Computed values

Formula  Case  Functional  Remark  Shortest bond length Hf-O [Å]  Longest bond length Hf-O [Å]  Bond length Hf-H [Å]
a-HfO2 with OH coverage of 6.7 nm⁻²  surface Hf atom (bonded to 6 O and H; 3.3 Å below the adsorbate-free surface's top heavy atom) beside intact adsorbed SiH3(NiPr2), surface coverage 0.84 nm⁻²  r2SCAN+rVV10  one small patch, and a learned potential made the glass  1.97  2.24  2.35